Simulation summary

According to MS2, CaIn₂CdCl₆ in R3 has a mean electron mass of 0.94 electron masses.
At the PET-OMAD-S (machine-learned potential) level, Cd2Zn2SSe3 in R3m shows a shear modulus (Hill average) of 20.37 GPa, a Young's modulus (Hill average) of 54.61 GPa, an elastic constant C11 of 85.39 GPa, an elastic constant C12 of 40.71 GPa, an elastic constant C13 of 39.05 GPa and an elastic constant C33 of 107.3 GPa.
According to GGA-PBEsol, GaAlPAs in Pmm2 (+0.75% biaxial strain in the (100) plane) has a static permittivity of 12.7.
At the EAM (force field) level, Zr₂Co₃Ni in R3̄m (-0.75% biaxial strain in the (10-10) plane) shows a volume of 13.7 Å³ per atom.
At the GGA-PBEsol level, alpha-B₂O₃ shows a mean electron mass of 1.62 electron masses.
At the OFR2 level, Co₄Hf₂Si₃Ge in Amm2 shows a density of states within about 0.2 eV of the Fermi level of 0.513 states/eV per atom.
At the SOGGA level, Co2Al2Cu3 in I4mm shows a calculated band gap of 0.00 eV.
At the MGGAC level, GeF4 in C2/c shows a calculated band gap of 6.98 eV.
At the mBJ level, Sr2GaNbO6 in I4/m (remark: doubtful) shows a mean electron mass of 1.83 electron masses.
According to SevenNet-l3i5 (machine-learned potential), YPtAlGe in Cmcm (remark: doubtful: it relaxed to a cell whose proportions differ from the given one's by over 8%) has an energy of formation of -1.05 eV per atom.
According to r²SCAN+D3(BJ), C₂₀H₁₆Br₄FeS₈Se₈ in P1̄ has a density of states within about 0.4 eV of the Fermi level of 0.111 states/eV per atom, a spin polarisation near the Fermi level of -38.20 % and a largest spin moment on one atom of 3.804 μB.
According to rVV10, PdTe2Br6 in P-1 (at 6 GPa) (remark: doubtful: the gap is so narrow that the bands may be inverted) has a hole mass (harmonic mean over directions) of 0.558 m_e.
At the EAM (force field) level, CoNiAl₆ in P6̄m2 shows an elastic constant C11 of -111.1 GPa, an elastic constant C12 of 232.1 GPa, an elastic constant C13 of 45.89 GPa, an elastic constant C33 of 130.5 GPa and an elastic constant C44 of 2.16 GPa.
At the HSE06+D3 level, O₂ClF in Cc (remark: doubtful) shows a mean electron mass of 3.87 electron masses.
At the r²SCAN+D3(BJ)-ATM level, V₃Se in I4̄2m shows a volume of 13.5 Å³ per atom.
According to r²SCAN, TaPd₆Sb in P4/mmm has an elastic constant C33 of 235.7 GPa, an elastic constant C44 of 52.33 GPa, a Poisson's ratio (Hill average) of 0.351, a longitudinal speed of sound in a polycrystal of 4.578 km/s, a transverse speed of sound in a polycrystal of 2.195 km/s and an elastic Debye temperature of 292.8 K.